## MnPtNi4 (Cmmm)
r2SCAN results
minimum optical phonon frequency ω_min at the Γ point (imaginary modes negative): 135.2 1/cm

## MgHfPd2 (Cmmm, no. 65)
PBEsol+DMFT results
calculated energy gap: 0.0 eV

## CuHg2InTe4 (Cm), +1.2% biaxial strain in the (010) plane
PBEsol results
minimum optical phonon frequency ω_min at the Γ point (imaginary modes negative): 21.28 1/cm

## Sc2IrGa (Fm-3m, no. 225)
r2SCAN results
C44: 66.87 GPa
νH: 0.322
isotropic aggregate VP: 4.892 km s⁻¹
polycrystalline transverse sound velocity: 2.508 km s⁻¹
ΘD (elastic): 321.4 K

## MnSnF6 (P-1, no. 2)
PBEsol+SOC results
remark: not the ground state
max. atomic spin moment ms: 4.561 Bohr magnetons
magnitude of the largest atomic orbital magnetic moment: 0.000 Bohr magnetons

## AuInPd2 (P4/mmm, no. 123)
r2SCAN results
remark: without LO-TO splitting
highest Γ-point phonon frequency: 167 1/cm

## BeZn4Te5 (R3m, no. 160)
PET-OMAD-S (machine-learned potential) results
C44: 21.33 GPa
νH: 0.290
isotropic aggregate VP: 3.848 km s⁻¹
polycrystalline transverse sound velocity: 2.092 km s⁻¹
ΘD (elastic): 232.1 K

## CsCaIrH6 (F-43m, no. 216)
rev-vdW-DF2 results
formation energy: -0.4 eV per atom

## CaMg2Cd2 (I4/mmm, no. 139)
PBEsol results
formation energy: -0.2 eV per atom

## TiPtSe4 (P-3m1, no. 164)
OFR2 results
remark: doubtful: it includes the strain energy of another functional's geometry
formation energy: -0.8 eV per atom

## Sc4As3Te (Cmmm, no. 65)
r2SCAN results
density of states N(E) averaged over approximately EF ± 0.4 eV: 0.298 states/eV per atom
highest Γ-point phonon frequency of the simulation cell: 279.8 1/cm

## Sc4GaC2Sb (P-6m2, no. 187), in the Sc4SnC2Sb lattice
PBEsol results
remark: doubtful: the average over energy may be far from the value at the Fermi level itself, and can even change the other way
density of states N(E) averaged over approximately EF ± 0.2 eV: 0.420 states/eV per atom